Simulation summary

When the reaction O-H* + Hf(NEtMe)4 → O-Hf(NEtMe)3* + HNEtMe (first ligand exchange) on α-cristobalite SiO2(101) with 4.9 single silanols per nm² (1.63 nm² cell) is calculated with r2SCAN+rVV10 (remark: not checked against measurements), the adsorption energy prior to reaction, negative for binding is -1.25 eV and the reaction energy from separated reactants to separated products, best site found is -2.04 eV.

We ran HSE06-D3(BJ)//r2SCAN+rVV10 on the reaction Si-H* + MgCp2 → Si-Mg(C5H5)* + CpH (ligand exchange on a hydrogen-ended surface) on H-passivated Si(100)-(2×1), each dimer atom bonded to one H (1.18 nm² surface cell) (remark: not checked against measurements) and found that its adsorption energy prior to reaction, negative for binding is -0.62 eV, its energy change on going from the separated reactants to the separated products is 0.46 eV, its E_rxn with the gaseous product still adsorbed, relative to the separated reactants is 0.01 eV and its energy of desorption of the gaseous product is 0.45 eV.

We ran ωB97M-V//r2SCAN+rVV10 on the reaction GeH4(g) + H* → GeH3* + H2(g) (exchange with a surface group; the molecule's Ge atom gives one of its own H atoms to the leaving group, and takes the surface's) at a surface Si atom on Si(001)-(2×1):H with a single Ge atom directly beneath the reaction site (2.36 nm² surface cell) (remark: not checked against measurements) and found that its adsorption energy prior to reaction, negative for binding is -0.27 eV, its energy change on going from the separated reactants to the separated products is -0.25 eV, its E_rxn with the gaseous product still adsorbed, relative to the separated reactants is -0.33 eV and its energy of desorption of the gaseous product is 0.08 eV.